First-principles data

Calculations on tetragonal Al3NiRu2 in No. 123 (on the lattice of Ru2RhAl3) with GGA-PBEsol yield a density of states within about 0.2 eV of the Fermi level of 0.574 states/eV per atom. With GGA-PBEsol, we obtain for monoclinic FLa2O4Tl in No. 12 a static dielectric constant of 24.4. With GW (G0W0 from HSE06), we obtain for hexagonal CaCdHP in No. 186 a computed smallest direct gap of 2.702 eV. Calculations on rock-salt AlN with HSE12 (remark: doubtful: it includes the strain energy of another functional's geometry) yield an energy relative to the wurtzite structure of 145.6 meV/atom. With GGA-PBEsol, we obtain for AgGaSO5 in C2/c (on the lattice of AgInSO5) (remark: without LO-TO splitting) a highest zone-center phonon of 1023 cm-1. Calculations on hexagonal CHfRuW in No. 187 with HSE yield a density of states within about 0.2 eV of the Fermi level of 0.373 states/eV per atom. With HSE, we obtain for Sc4GaN5 in I4/m a computed smallest direct gap of 2.434 eV. With DFT-LDA, we obtain for SnSi5C6 in P1 an energy of mixing from SiC and SnC in the Imm2 structure of 56.77 meV/atom. Calculations on tetragonal Ag3Mg2Sc2Zn in No. 115 with DFT-LDA yield a formation energy of -0.34 eV/atom. Calculations on trigonal BIn3N3P in No. 156 with TM yield a volume of 14.8 Å³/atom. With HSE, we obtain for tetragonal As4In2SnZn in No. 121 a formation energy of -0.31 eV/atom. With SevenNet-l3i5 (machine-learned potential), we obtain for tetragonal As4GeSnZn2 in No. 82 a volume of 25.0 Å³/atom.